[rev-vdW-DF2//r2SCAN+rVV10] model SiOCH: methylated a-SiO2, 2.8 Si-CH3 nm⁻², 1.4 OH nm⁻², reaction O-H* + Ru(tmm)(CO)3 → O-Ru(CO)3(tmm·H)* (Ru(tmm)(CO)3 = tricarbonyl(trimethylenemethane)ruthenium) at a full inhibitor layer of tris(dimethylamino)(methyl)silane (bound by SiMe(NMe2)3 + H* → SiC5H15N2* + C2H7N; 0.7 per nm²), 1.45 nm² supercell (remark: not checked against measurements; one patch of a glass that a learned potential made; the slab may have a lower form): ΔETS (vs. separated reactants) = 1.31 eV, transition-state energy relative to the adsorbed state = 1.81 eV, TS energy on the inhibited surface relative to that on the uninhibited surface, each at its best site = 0.85 eV, energy change of reaction from isolated reactants to adsorbed products = 0.45 eV